Crystal & Space group & Case & Method & Remark & Result \\
\hline
Cd2HgS2Te & P3m1 & Cl substituting for S (next to 3 Cd and 1 Hg), 1 in 8 & LDA & - & theoretical gap between filled and empty levels 0.000 eV \\
rhombohedral antimony telluride & R-3m, no. 166 & Bi incorporated on the Te sublattice (Bi_{Te}) (3-fold site), 1/21 substitution & revTPSS & - & theoretical gap between filled and empty levels 0.000 eV \\
InGaAs2 & P3m1 & under -1.5% of biaxial strain in the (0001) plane & GGA-PBE & - & theoretical gap between filled and empty levels 0.000 eV \\
defect chalcopyrite CdGa2Se4 & I-4 & neutral Ga vacancy (site 1 of 2), 35-atom cell & BLYP & - & theoretical gap between filled and empty levels 0.242 eV \\
MoSeTe & - & Br substituting for Te (site 1 of 2) in a sheet, 8.33% Br & r²SCAN & - & theoretical gap between filled and empty levels 0.000 eV \\
ordered Ge0.5Si0.5O2 & C222_1, no. 20 & Fe incorporated on the Si sublattice (Fe_{Si}), 1/4 substitution & r²SCAN & - & theoretical gap between filled and empty levels 1.170 eV \\
PbSnSSe & R3m, no. 160 & neutral S-on-Se antisite defect (S_{Se}), 28 atoms per supercell & GGA-PBE & - & theoretical gap between filled and empty levels 0.103 eV \\
cadmium germanium arsenide (CdGeAs2) & Aem2, no. 39 & Sb incorporated on the Ge sublattice (Sb_{Ge}) (site 2 of 2), with 25% antimony & r²SCAN & - & theoretical gap between filled and empty levels 0.000 eV \\
Ti4GeC3 & P-43m, no. 215 & Sb incorporated on the Ge sublattice (Sb_{Ge}), 1/4 substitution & GGA-PBE & - & theoretical gap between filled and empty levels 0.000 eV \\
ordered Si0.5Ge0.5 & R3m, no. 160 & neutral Si vacancy (V_{Si}) (next to 1 Ge and 3 Si), +2.4% equibiaxial strain in (0001) ∥ cubic {111}, supercell size: 32 atoms & GFN1-xTB (tight binding) & - & theoretical gap between filled and empty levels 0.000 eV \\
PbZnSSe & P3m1, no. 156 & Bi incorporated on the Pb sublattice (Bi_{Pb}) (4-fold site), 1/8 substitution & PBE+D3(BJ) & doubtful: the moment doesn't fit the electron count, so bands are partly filled on this k-mesh & theoretical gap between filled and empty levels 0.000 eV \\
In2AsSb & P-4m2 & - & PBE+D3 & - & theoretical gap between filled and empty levels 0.000 eV \\
ordered W0.5Mo0.5O3 & P4mm, no. 99 & - & LDA & - & theoretical gap between filled and empty levels 0.018 eV \\
GaAlNP & R3m & Mg substituting for Ga, 25% Mg & LDA & - & theoretical gap between filled and empty levels 0.000 eV \\
Cu3BiSe2O8Cl & Pmmn & - & SCAN & - & theoretical gap between filled and empty levels 1.263 eV \\
ordered Ge0.75Si0.25 & P3m1, no. 156 & P incorporated on the Si sublattice (P_{Si}) (site 2 of 2), 1/8 substitution & vdW-DF-cx & - & theoretical gap between filled and empty levels 0.000 eV \\
Cu2ScGaO4 (copper scandium gallium oxide) & P-3m1, no. 164 & neutral Ga self-interstitial (Ga_{i}), 32 atoms per supercell & B3LYP & - & theoretical gap between filled and empty levels 0.000 eV \\
ordered Ge0.9Si0.1 & R3m, no. 160 & Al incorporated on the Si sublattice (Al_{Si}), 1/4 substitution & GFN1-xTB (tight binding) & - & theoretical gap between filled and empty levels 0.000 eV \\
ordered In0.5Ga0.5N & P-4m2, no. 115 & neutral Ga vacancy (V_{Ga}), -0.5% biaxial epitaxial strain on (001) (ordered-phase indexing), 32-atom simulation cell & PBEsol0 & - & theoretical gap between filled and empty levels 1.322 eV; net spin moment of the cell 3 μB; largest spin moment on one atom 0.513 μB \\
ordered WSe1.5Te0.5 & P-3m1, no. 164 & neutral Te-on-W antisite defect (Te_{W}) (next to 6 Se), 36 atoms per supercell & vdW-DF-cx & - & theoretical gap between filled and empty levels 0.000 eV \\
InGaAlSb3 & Cm & neutral Sb vacancy (next to 1 Al, 1 Ga and 2 In), 36-atom cell & GGA-PBEsol & - & theoretical gap between filled and empty levels 0.000 eV \\
ordered In0.5Ga0.5Se0.5Te0.5 & R3m, no. 160 & Br incorporated on the Se sublattice (Br_{Se}), with 25% bromine & GGA-PBEsol & - & theoretical gap between filled and empty levels 0.000 eV \\
Cd2PCl & P3m1, no. 156 & Bi incorporated on the Cd sublattice (Bi_{Cd}) (3-fold site), with 5.56% bismuth & PBE+D3(BJ) & - & theoretical gap between filled and empty levels 0.000 eV \\
ordered In0.5Ga0.5As0.5Sb0.5 & Pmm2, no. 25 & Zn incorporated on the Ga sublattice (Zn_{Ga}), 25% Zn-doped, -2.4% (100) epitaxial strain ({100} in tetragonal indexing) & optB86b-vdW & - & theoretical gap between filled and empty levels 0.000 eV \\